Computed values

gallium nitride, substitutional In impurity at the Ga site adjacent to a substitutional Li impurity at the Ga site, charge -1, spin 1/2, about Cs symmetry, nucleus: Ga with 4 N at 1.93 to 1.96 Å, 1.94 Å from the atom with the most spin, mean of 2 alike by PBEsol on HSE06 geometries (remark: the isotropic part lacks core polarization) => A_iso(⁶⁹Ga) -65.1 MHz, Ga-69 dipolar hyperfine constant A_dip (A∥ = A_iso + 2A_dip) -1.30 MHz
monoclinic gallium oxide, substitutional C impurity at the O site, charge -1, spin 1/2, on the O site with 3 Ga at a mean 1.87 Å, about Cs symmetry, nucleus: Ga with 1 C at 1.87 Å and 3 O at 1.87 to 1.91 Å, 1.87 Å from the atom with the most spin, mean of 2 alike by PBEsol on HSE06 geometries (remark: the isotropic part lacks core polarization) => A_iso(⁶⁹Ga) -170 MHz, Ga-69 dipolar hyperfine constant A_dip (A∥ = A_iso + 2A_dip) 7.08 MHz